{"formula": "Nb8AsP7", "sg": "No. 35", "case": "under 12 GPa pressure", "xc": "PBEsol", "remark": "without LO-TO splitting", "ω_max(Γ) [1/cm]": 448}
{"formula": "Hf2TaTi3N6", "sg": "No. 155", "xc": "HSE06", "theoretical band gap Eg [eV]": 0.00}
{"formula": "GeSe2", "sg": "P63mc", "case": "on the lattice of SnSe2", "xc": "rVV10", "electronic density of states near the Fermi level (within about 0.2 eV) [states/eV per atom]": 0.447}
{"formula": "BaAu2", "sg": "No. 191", "xc": "r²SCAN", "min. optical phonon freq. at Γ (imag. as negative) [1/cm]": 43.54}
{"formula": "cubic Li3Sb", "case": "(001)-plane biaxial strain: +3%", "xc": "PBEsol on HSE06 bands+SOC", "orientation-averaged electron mobility at 300 K [cm² V⁻¹ s⁻¹]": 125.4, "electron mobility (strain-plane average, 300 K) [cm² V⁻¹ s⁻¹]": 143.0, "electron mobility perpendicular to the strained plane at 300 K [cm² V⁻¹ s⁻¹]": 90.11}
{"formula": "Sn4S3Se3Te2", "sg": "P3m1", "xc": "rVV10", "mean atomic volume [Å³/atom]": 27.0}
{"formula": "Mg4AuCu3", "sg": "No. 123", "xc": "r2SCAN+SOC", "ΔHf [eV per atom]": -0.21}
{"formula": "HfZrSe3Te", "sg": "No. 156", "case": "uniaxial strain ∥ [1-100]: -2.25%", "xc": "rVV10", "electronic density of states near the Fermi level (within about 0.2 eV) [states/eV per atom]": 0.208, "strain energy per atom [meV per atom]": 3.475, "uniaxial stress (tension positive) [GPa]": -1.812}
{"formula": "YFe2Ge2", "sg": "I4/mmm", "xc": "GAM", "remark": "doubtful: it relaxed to a cell whose proportions differ from the given one's by over 8%", "electronic density of states near the Fermi level (within about 0.4 eV) [states/eV per atom]": 0.559, "spin polarization near the Fermi level [%]": -34.06, "largest single-site spin moment (m_max) [μ_B]": 2.737}
{"formula": "Mg3ZnTe4", "sg": "No. 121", "xc": "PBEsol", "min. optical phonon freq. at Γ (imag. as negative) [1/cm]": 50.40, "mean clamped-ion dielectric constant": 6.310, "isotropically averaged refractive index n(λ → ∞)": 2.512, "signed birefringence (nε − nω)": 0.001}
{"formula": "K2NiF4-type Rb2MgF4", "sg": "No. 139", "case": "+3% strain along [100], no Poisson relaxation", "xc": "PBEsol", "strain energy per atom [meV per atom]": 3.513, "uniaxial stress (tension positive) [GPa]": 2.215}
{"formula": "Al2Ga2PAs3", "sg": "No. 25", "xc": "PBEsol", "mean atomic volume [Å³/atom]": 22.1}